Simulation summary

Calculations on the band of the bend of OH bonded to Ru and Si (one mode per cell) at the reacting site before the step O-Ru(C5H5)* + H2O → O-Ru(OH)* + CpH (earlier: RuCp2 binds at O-H and loses Cp as CpH) on Q³ α-cristobalite SiO2(101) surface (4.9 SiOH nm⁻²) (1.6 nm² cell) with PBEsol (remark: not checked against measurements; rough, from few k-points) yield an IR intensity per cell summed over both in-plane directions of 370 km/mol.